Computed values

- Nb5S2 (P-1, #2), neutral sulfur vacancy (V_{S}), 28-atom cell, Nb-rich: PET-MAD-S 1.6 (machine-learned potential) ΔE_f 1.1 eV
- TiRuFeGe (F-43m), Tl substituting for Ge, 1 in 8: r2SCAN cell parameter a 5.948 angstrom, ⟨d⟩ from the doped site to its 8 NNs 2.663 angstrom, ΔV/V (per-atom volumes) 2.084 %